1. amorphous HfO₂ surface with F at an areal density of 6.7 atoms/nm², F atom (bonded to C; one of 2 alike) of intact adsorbed CHF3, adsorbed at a surface density of 0.84 × 10¹⁴ per cm²: PBEsol ΔSCF on r2SCAN+rVV10 geometries (remark: not checked against measurements; one small patch, and a learned potential made the glass; the surface is metastable, as it has a lower form) EB(F 1s) − EB(F 1s, F bonded to C in CHF₃ gas) -0.15 eV